Crystal & Symmetry & Case & Theory & Remark & Lattice thermal conductivity κ$_{L}$ at 200 K [W/mK] & Lattice thermal conductivity κ$_{L}$ at 400 K [W/mK] & Lattice thermal conductivity κ$_{L}$ at 600 K [W/mK] \\
\hline
3C-silicon carbide & F$\bar{4}$3m, No. 216 & substitutional lithium impurity at the silicon site, defect charge -1, spin moment 2 μ$_{B}$, concentration 1·10²⁰ cm⁻³, neglecting scattering by free electrons and holes & HSE06 (partly with r²SCAN force constants) + T-matrix and Boltzmann transport & the same calculation in r2SCAN missed its lab check on dopants that give free carriers; the defect's scattering is probably a little low; leaves out scattering by the defect's spin or reorientation; may not be converged in the phonon mesh; rough, as its electronic state depends on the k-points & 347 & 190 & 136 \\